H interstitial near the amorphous ZrO₂/amorphous Al₂O₃ interface, depth of 2.2 Å in amorphous Al₂O₃ from interface 1, 1 O neighbor(s) in charge state +1, 1 Al neighbor(s) in charge state -1 | r²SCAN (remark: one site in one model; shallow levels aren't counted) | stable charge with the Fermi level at the VBM of amorphous ZrO2 1 e | stable charge with the Fermi level at the CBM of amorphous ZrO2 -1 e